C substituting for O (C$_\text{O}$) (site 3 of 4) in O$_5$TaV (Pnma, #62) (1-in-20 replacement) was studied in GGA-PBEsol, where its total spin moment per cell equals 2 μ_B.

Ce substituting for Lu in M'-LuTaO4 (P2/c) (1 in 4) was studied in BEEF-vdW, where its total spin moment per cell equals 1 μ_B and its maximum atom-resolved spin moment equals 0.926 μ_B.

Within PBEsol+SOC, Ag substituting for Hg (AgHg) (site 1 of 3) in wattersite CrHg$_5$O$_6$ (1-in-10 replacement) is found to have a total spin moment per cell of 0.994 μ_B, a maximum atom-resolved spin moment of 0.375 μ_B and a highest atom-resolved orbital moment m$_L$ in absolute value of 0.042 μ_B.

A neutral Mg self-interstitial (Mg$_\text{i}$) in AsCaMg$_2$Sb (P3m1, #156) (45-atom simulation cell) was studied in GGA-PBEsol (remark: doubtful), where its total spin moment per cell equals 0.249 μ_B and its maximum atom-resolved spin moment equals 0.049 μ_B.

Cr substituting for Fe (CrFe) in FeRh$_2$S$_4$ (I4$_1$/amd, #141) (1-in-4 replacement) was studied in HSE, where its total spin moment per cell equals 16 μ_B and its maximum atom-resolved spin moment equals 3.415 μ_B.

Within r2SCAN+rVV10, Nb substituting for Sr in SrAl4O7 (C2/c) (1 in 4) is found to have a total spin moment per cell of 3 μ_B and a maximum atom-resolved spin moment of 1.769 μ_B.

Within GGA-PBEsol, Er substituting for W (ErW) in α-tungsten trioxide (P4/ncc, #130) (25% Er substitution) is found to have a total spin moment per cell of 5.997 μ_B and a maximum atom-resolved spin moment of 3.122 μ_B.

Pb substituting for Al (PbAl) in AlN$_3$SiZn (P1, #1) (1-in-6 replacement) was studied in SOGGA11, where its total spin moment per cell equals 0.925 μ_B and its maximum atom-resolved spin moment equals 0.165 μ_B.

Within DFT-LDA, a neutral Na vacancy defect (VNa) (10-fold site) in As$_2$CdNa$_4$ (R-3m, #166) (28-atom simulation cell) (remark: doubtful) is found to have a total spin moment per cell of 0.000 μ_B and a maximum atom-resolved spin moment of 0.000 μ_B.

K substituting for Ca (KCa) in AgAsCaO$_4$ (I-4, #82) (1-in-4 replacement) was studied in TPSS, where its total spin moment per cell equals 1 μ_B and its maximum atom-resolved spin moment equals 0.418 μ_B.

Within MS0, a neutral N vacancy defect (VN) (3-fold site) in Mg$_2$N$_4$SrW (Pmn2$_1$, #31) (32-atom simulation cell) is found to have a total spin moment per cell of 1 μ_B and a maximum atom-resolved spin moment of 0.312 μ_B.

Ge substituting for Sb (GeSb) in BO$_3$SbSr$_3$ (P6$_3$/mmc, #194) (1-in-6 replacement) was studied in GGA-PBEsol, where its total spin moment per cell equals 1 μ_B and its maximum atom-resolved spin moment equals 0.475 μ_B.

Na substituting for Sr (NaSr) in AtBaBiSr (R3m, #160) (1-in-7 replacement) was studied in optPBE-vdW (remark: doubtful: the moment doesn't fit the electron count, so bands are partly filled on this k-mesh), where its total spin moment per cell equals 0.503 μ_B and its maximum atom-resolved spin moment equals 0.052 μ_B.

A neutral B vacancy defect (VB) in B$_6$Co$_4$O$_{13}$ (I-43m, #217) (46-atom simulation cell) was studied in GGA-PBEsol (remark: not the ground state), where its total spin moment per cell equals 27 μ_B and its maximum atom-resolved spin moment equals 2.581 μ_B.

Within GGA-PBEsol, Se substituting for Br in Rb4PbBr6 (R-3c) (4.17% Se) is found to have a total spin moment per cell of 1 μ_B and a maximum atom-resolved spin moment of 0.334 μ_B.

Within PBEsol+D3(BJ), Ge substituting for B (GeB) in AlBN$_2$ (P3m1, #156) (1-in-9 replacement) is found to have a total spin moment per cell of 0.993 μ_B and a maximum atom-resolved spin moment of 0.255 μ_B.

Within GGA-PBEsol, Pb substituting for Ag (PbAg) in delafossite silver gallium oxide (R-3m, #166) (1-in-7 replacement) (remark: doubtful) is found to have a total spin moment per cell of 0.435 μ_B and a maximum atom-resolved spin moment of 0.036 μ_B.

Within r²SCAN, Cr substituting for Co in L12 TaCo3 (Pm-3m) (1 in 24) (remark: doubtful) is found to have a total spin moment per cell of 17.59 μ_B.

Within vdW-DF, Co substituting for Cu (CoCu) in BiCuSr (P6$_3$/mmc, #194) (1-in-8 replacement) (remark: doubtful: the moment doesn't fit the electron count, so bands are partly filled on this k-mesh) is found to have a total spin moment per cell of 1.744 μ_B and a maximum atom-resolved spin moment of 1.496 μ_B.

As substituting for O (AsO) (1-fold site) in a sheet of ZrW$_2$O$_8$ (zirconium tungstate) (1-in-24 replacement) was studied in r²SCAN, where its total spin moment per cell equals 1 μ_B and its maximum atom-resolved spin moment equals 0.389 μ_B.

Zn substituting for Pd (site 3 of 4) in Cr2MnPd9 (P4/mmm) (1 in 36) was studied in GGA-PBEsol (remark: doubtful), where its total spin moment per cell equals 37.83 μ_B.

Vanadium substituting for Cu in chalcopyrite copper aluminum disulfide (I-42d, #122) (1-in-10 replacement) was studied in r2SCAN+rVV10, where its total spin moment per cell equals 4 μ_B and its maximum atom-resolved spin moment equals 2.755 μ_B.

A neutral Mo vacancy in Mo3Co2N (P4132) (24-atom cell) was studied in HSE12s, where its total spin moment per cell equals 16.11 μ_B and its maximum atom-resolved spin moment equals 2.496 μ_B.

Within GGA-PBEsol, a neutral O vacancy defect (VO) (site 2 of 7) in Na$_2$Ti$_6$O$_{13}$ (sodium hexatitanate) (C2/m, #12) (42-atom simulation cell) (remark: doubtful: the moment doesn't fit the electron count, so bands are partly filled on this k-mesh) is found to have a total spin moment per cell of 1.333 μ_B and a maximum atom-resolved spin moment of 0.278 μ_B.